MACE-MPA-0 (machine-learned potential) gives ordered InGa$_{0.5}$Al$_{0.5}$O$_3$ (P$\bar{6}$m2) (under biaxial strain of +1% in the (0001) plane, other dimensions fixed) an E(ε) − E(0) of 2.758 meV per atom and a mean biaxial stress (tension positive) of 3.716 GPa.

PBE predicts that a two-dimensional crystal of AuAlSe$_2$ (+1.5% equibiaxial in-plane strain) has an E(ε) − E(0) of 2.670 meV per atom and a mean in-plane stress (σ$_{xx}$ + σ$_{yy}$)/2 (negative in compression) of 0.664 N/m.